Computed values

Formula, Space group, System, Theory, Remark, Result
S2SeTeZn4, "I-4, No. 82", -, DFT (PBEsol), -, "directional harmonic mean hole mass ⟨1/m_h*⟩⁻¹ 0.308 m0; Hill shear modulus 30.11 GPa; E_VRH 78.63 GPa; max. Γ phonon freq. (computed cell) 308.6 1/cm; E_mix (ref. Zn4Se3Te and Zn4S3Te, both I-42m) -1.640 meV/atom; ν_VRH 0.306"
FeGe2MnY, "F222, No. 22", -, v2-sregTM, -, electronic density of states near the Fermi level (within about 0.4 eV) 0.521 states/eV per atom; spin polarization near the Fermi level -18.80 %; largest atomic spin magnetic moment 2.425 μB
PtGaSi, P4/nmm, "(101) surface, 10.1 Å film", mTASK, doubtful, electronic density of states near the Fermi level (within about 0.2 eV) 0.406 states/eV per atom
2H-NbS2, P63/mmc, "Br substituting for S, 25% Br", r2SCAN+rVV10, -, electronic density of states near the Fermi level (within about 0.4 eV) 0.421 states/eV per atom
Mg2S5Zn3, "C2, No. 5", -, MACE-MPA-0+D3(BJ) (machine-learned potential), -, E_f -1.12 eV atom⁻¹
HfS2Se4Sn2, "C2/m, No. 12", -, r2SCAN+D3(BJ), -, electron band mass 0.69 m0
Cd3S7Zn4, "Cm, No. 8", "S_i⁰, 28-atom cell", DFT (r2SCAN), -, largest host-atom relaxation distance 0.836 Å
(11-20)-oriented Fe3Sb2Ti2 surface, "R3m, No. 160", 10.4 Å film, DFT (r2SCAN), doubtful: the gap is so narrow that the bands may be crossed or inverted, calculated E_gap 0.11 eV
KSbSn, "P6_3mc, No. 186", "Sb_i⁰, 24-atom cell", PBEsol+D3(BJ), doubtful, M_tot per cell 0.473 μB; largest atomic spin magnetic moment 0.076 μB
(1 0 0)-oriented Ag3CuIn surface, "Pnma, No. 62", 3.5 Å film, hybrid DFT (HSE06), doubtful: it includes the strain energy of another functional's geometry, E_surf 0.94 J m⁻²
AgBaO2, "P4/mmm, No. 123", -, mBEEF, -, electronic density of states near the Fermi level (within about 0.4 eV) 0.159 states/eV per atom
Ag2NaSe2Tl, "P-3m1, No. 164", "As_Se, 1 in 18", hybrid DFT (HSE06), doubtful: it includes the strain energy of another functional's geometry, substitution energy 1.84 eV
AgI5Na4, "R-3m, No. 166", "Vac_Na⁰ (site 2 of 2), 30-atom cell", DFT (r2SCAN), -, M_tot per cell 0.991 μB; largest atomic spin magnetic moment 0.125 μB
(11-20)-oriented Al2IrMg4Pt surface, "P-6m2, No. 187", 6.5 Å film, DFT (PBEsol), -, vacuum work function 4.08 eV
AsHfPTi, "P-6m2, No. 187", -, DFT (r2SCAN), -, lattice parameter a 3.639 Å; lattice parameter c 12.19 Å
Mg2Zn3S4Se, Cm, "(010) surface, 3.9 Å film", DFT (PBEsol), -, CBM depth below vacuum 3.24 eV
Li2MnO6Te, "C2, No. 5", -, HISS, -, magnetization M 0.30 μB per atom
MnN4PZn2, "Fmm2, No. 42", "Ge_P, 1 in 4", hybrid DFT (HSE06), -, calculated gap between the highest occupied and lowest unoccupied levels 0.000 eV
ScNiGa2, Cmcm, "(010) surface, 14.2 Å film", DFT (r2SCAN), -, E_surf 1.47 J m⁻²
(0001)-oriented GaMg2 surface, "P6_3/mmc, No. 194", 7.2 Å film, optB86b-vdW, -, vacuum work function 3.92 eV
AsCrRh, "P31m, No. 157", "Cu_Cr, 1 in 9", DFT (PBEsol), not the ground state, substitution energy -0.17 eV
Ga2RhSc4Zn, "R-3m, No. 166", -, AM05, -, electronic density of states near the Fermi level (within about 0.4 eV) 0.572 states/eV per atom
FeRuTi6, -, "slab model of the (100) surface, about 11 Å thick ({110} on the underlying tetragonal axes)", DFT (PBEsol), -, vacuum work function 4.22 eV
CuO8P2Zn2, "P-1, No. 2", "Mg_Zn, 1 in 4", DD-r2SCANH, -, calculated gap between the highest occupied and lowest unoccupied levels 5.696 eV; M_tot per cell 2 μB; largest atomic spin magnetic moment 0.812 μB
Au5Cu, "P-62m, No. 189", -, DFT (r2SCAN), -, calculated E_gap 0.00 eV
CsO3, "P2_1/c, No. 14", -, rVV10, -, electronic density of states near the Fermi level (within about 0.4 eV) 0.658 states/eV per atom
Co7Ge6Ti4, "Im-3m, No. 229", "Zn_Ge, 1 in 12", DFT (r2SCAN), -, substitution energy 0.71 eV
Pt3Se10SnZr, "P3m1, No. 156", "Bi_Se (site 7 of 10), 1 in 30", HSE06+D3(BJ), -, substitution energy 0.51 eV
AlBaCuZn, "R3m, No. 160", "Zn_Cu⁰, 32-atom cell, from the pure elements", hybrid DFT (HSE06), doubtful: it includes the strain energy of another functional's geometry, E_f 0.14 eV
ramsdellite O2Ti, -, "As_O (site 1 of 2), 1 in 16", DFT (LDA), doubtful: it includes the strain energy of another functional's geometry, substitution energy 7.21 eV
(1 1 0)-oriented AuGeP2 surface, "I-42d, No. 122", 7.8 Å film, r2SCAN+SOC, -, ionisation energy 5.26 eV
As2Ga4NSb, "I-42m, No. 121", "O_N, 1 in 4", hybrid DFT (HSE06), doubtful: it includes the strain energy of another functional's geometry, substitution energy -1.14 eV